First-principles data

Nb2CN (P4/mmm) | MACE-MPA-0 (machine-learned potential) (remark: doubtful: the cell and its end members may not have kept one structure) | energy of mixing from NbC and NbN in the Fm-3m structure -3.464 meV/atom